Calculated properties

## eta2-CuAl in No. 12
revTPSS results
near-Fermi-level density of states (DOS, window half-width ≈ 0.4 eV): 0.208 states/eV per atom

## ordered GeS0.25Se0.75, tellurium-for-selenium substitution (Te_Se) (site 1 of 2) in a sheet, 8.33% Te-doped
DFT (PBEsol) results
IP: 4.32 eV

## TaSr3LiO6 in No. 167, neutral strontium monovacancy (V_Sr), 44-atom supercell, referenced to the pure elements
hybrid DFT (HSE06) results
remark: doubtful: it includes the strain energy of another functional's geometry
formation enthalpy: 9.70 eV

## Ni5Pt2Mn3 (110) surface in No. 47, 6.3-Å-thick slab
HSE03 results
near-Fermi-level density of states (DOS, window half-width ≈ 0.2 eV): 0.316 states/eV per atom
spin polarization around the Fermi energy: -13.82 %
maximum local spin moment: 4.248 μB

## AlGaIrCa in No. 160
DFT (r2SCAN) results
near-Fermi-level density of states (DOS, window half-width ≈ 0.2 eV): 0.354 states/eV per atom
average vF: 5.943 10⁵ m/s

## La5Si3O in No. 69, neutral lanthanum monovacancy (V_La) (14-fold site), supercell of 36 atoms
HISS results
near-Fermi-level density of states (DOS, window half-width ≈ 0.4 eV): 0.526 states/eV per atom

## Sb4SiSe8 in F-43m
DFT (r2SCAN) results
optical transition energy (median): 3.328 eV

## Sc5MgSe6 (010) surface in No. 12, 17.2-Å-thick slab
r²SCAN+D3(BJ)-ATM results
remark: doubtful: it includes the strain energy of another functional's geometry
E_surf: 1.07 J/m²